Calculated properties

The 197Au Mössbauer effect in tetragonal Ti10AuSb5 (I422, tetragonal) was studied in r²SCAN, where its Au quadrupole splitting equals 1.43 mm/s, its EFG Vzz (Au) equals 13.5 ×10²¹ V/m² and its quadrupole asymmetry parameter for gold equals 0.00.